First-principles data

Al9Rh3La2 (#63), (110) face, outermost layer Al, subsurface LaRh2Al5
functional: r²SCAN
WF: 4.2 eV

ScHf2NiIr2Al3 (Amm2), (010) surface, ending in half a plane of Al over Ir
functional: r²SCAN
WF: 4.3 eV

Rh8Sr3B6 (#69), (111) face, outermost layer half a plane of Sr, subsurface Rh
functional: r²SCAN
WF: 3.1 eV

Al2Pt2Ca (#139), (001) face, outermost layer Ca, subsurface Pt
functional: r²SCAN
WF: 2.4 eV